1. MgGa2Se2Te2 (space group P1), neutral Ga vacancy (site 1 of 2), 35-atom cell, from the pure elements: r²SCAN+D4 (remark: doubtful: it includes the strain energy of another functional's geometry) E_form 2.94 eV
2. vacancy-ordered double perovskite Rb2TeI6 (space group P4/mnc), neutral Te vacancy, 36-atom cell, from the pure elements: TM (remark: doubtful: it includes the strain energy of another functional's geometry) E_form 2.66 eV
3. ordered Sc0.375In0.375Al0.25N (space group P3m1), Sc_Al[0] defect (site 1 of 2), 32-atom supercell, referenced to the pure elements: MACE-MPA-0 (machine-learned potential) E_form -0.48 eV
4. Hf3ZrTi2N6 (space group P4/mmm), V_N[0] defect (next to 2 Hf and 4 Ti), 48-atom supercell, referenced to the pure elements: DFT (r2SCAN) E_form 3.14 eV
5. K2IrO4 (space group C2/m), V_Ir[0] defect, 28-atom supercell, referenced to the pure elements: hybrid DFT (HSE06) (remark: doubtful: it includes the strain energy of another functional's geometry) E_form 8.53 eV
6. Rh2ZnIn5 (space group P42/m), Zn_In[0] defect (2-fold site), 32-atom supercell, referenced to the pure elements: DFT-PBEsol E_form 0.13 eV
7. K2ThSnSe4 (space group P2/m), neutral Th-on-K antisite (site 2 of 2), 32-atom cell, from the pure elements: hybrid DFT (HSE06) (remark: doubtful: it includes the strain energy of another functional's geometry) E_form 2.52 eV
8. Y2Rh5P2 (space group P4/mmm), V_P[0] defect, 36-atom supercell, referenced to the pure elements: DFT-PBEsol E_form 4.05 eV
9. Y2Cu2P3 (space group P-1), neutral P vacancy (4-fold site), 28-atom cell, from the pure elements: DFT-PBEsol E_form 3.05 eV
10. Ba6PtS5 (space group C2/m), V_S[0] defect (site 3 of 3), 36-atom supercell, referenced to the pure elements: MACE-MPA-0+D3(BJ) (machine-learned potential) E_form 4.48 eV
11. Ti5Si3N (space group P63/mcm), V_Ti[0] defect (17-fold site), 36-atom supercell, referenced to the pure elements: DFT (r2SCAN) E_form 4.42 eV
12. Zr5Cu3 (space group P4/mmm), O_i[0] defect, 32-site supercell, μ_Zr at the Zr-rich limit: DFT (r2SCAN) (remark: doubtful: a label or description may not fit the structure that was computed) E_form -4.77 eV
13. Nb2BGe (space group P63/mmc), V_Nb[0] defect, 32-atom supercell, referenced to the pure elements: DFT-PBEsol (remark: doubtful) E_form 4.85 eV
14. In3Al3As4Sb2 (space group Cm), V_As[0] defect (site 2 of 4), 36-atom supercell, referenced to the pure elements: vdW-DF-cx (remark: doubtful: it includes the strain energy of another functional's geometry) E_form 2.35 eV
15. ordered Mg0.5Cd0.5Sn2O3 (space group Cm), V_O[0] defect (next to 1 Mg and 3 Sn), 36-atom supercell, referenced to the pure elements: r²SCAN+D3(BJ) E_form 4.67 eV
16. Ca2Pd3Au (space group R-3m), C_i[0] defect, 24-atom supercell, referenced to the pure elements: vdW-DF2 (remark: doubtful: it includes the strain energy of another functional's geometry) E_form 2.93 eV
17. BaCuBi (space group P-6m2), Bi_Cu[0] defect, 24-atom supercell, referenced to the pure elements: optB88-vdW E_form 0.16 eV
18. Cd6SSe5 (space group P31m), O_i[0] defect, 36-atom supercell, referenced to the pure elements: DFT (r2SCAN) E_form 0.14 eV
19. Ga3AlPAs3 (space group P3m1), neutral Ga vacancy (next to 3 As and 1 P), 32-atom cell, from the pure elements: SevenNet-l3i5+D3(BJ) (machine-learned potential) E_form 2.51 eV
20. In2Ga2BAs5 (space group Cm), neutral In interstitial, 50-atom cell, from the pure elements: PBEsol+D3 (remark: doubtful: it includes the strain energy of another functional's geometry) E_form 1.24 eV
21. LaPdMnGe2 (space group I-4m2), Pd_Ge[0] defect, 25-atom supercell, referenced to the pure elements: DFT-PBEsol E_form 0.90 eV
22. BaAu3Si (space group I4mm), neutral Ba interstitial, 25-atom cell, from the pure elements: SevenNet-0 (machine-learned potential) E_form 1.60 eV
23. Sr9CaSi6 (space group C2/m), neutral Si interstitial, 32-atom cell, from the pure elements: vdW-DF2 (remark: doubtful: it includes the strain energy of another functional's geometry) E_form 1.11 eV
24. V13Pd3 (space group Amm2), v_V[0] defect (site 4 of 7), 32-site supercell, μ_V at the V-rich limit: DFT-PBEsol E_form 2.90 eV
25. Mg3RhZn8 (space group Cm), V_Zn[0] defect (site 3 of 4), 36-atom supercell, referenced to the pure elements: DFT-PBEsol (remark: doubtful: a label or description may not fit the structure that was computed) E_form 0.35 eV
26. Ga6Al2NP7 (space group Cm), Al_i[0] defect, 48-atom supercell, referenced to the pure elements: TM (remark: doubtful: it includes the strain energy of another functional's geometry) E_form 3.32 eV
27. CoAgCu3 (space group I4mm), Ag_Co[0] defect, 25-atom supercell, referenced to the pure elements: MACE-MPA-0 (machine-learned potential) E_form 0.01 eV
28. Sc3PtZn3Si2 (space group P31m), Xe_i[0] defect, 27-atom supercell, referenced to the pure elements: PET-OMat-S (machine-learned potential) E_form 8.65 eV
29. K2ZnPo2 (space group Ibam), V_K[0] defect, 30-atom supercell, referenced to the pure elements: PET-MAD-S 1.6 (machine-learned potential) E_form 2.57 eV
30. CdS (space group P1), V_Cd[0] defect (site 3 of 6), 36-site supercell, μ_Cd at the Cd-rich limit: rev-vdW-DF2 (remark: doubtful: it includes the strain energy of another functional's geometry) E_form 3.75 eV
31. Fr2AsCl5 (space group I4mm), V_Cl[0] defect (site 2 of 2), 32-atom supercell, referenced to the pure elements: DFT (r2SCAN) E_form 2.62 eV
32. PuPt2 (space group Fd-3m), V_Pu[0] defect, 24-site supercell, μ_Pt at the Pt-rich limit: optB88-vdW (remark: doubtful: it includes the strain energy of another functional's geometry) E_form -0.18 eV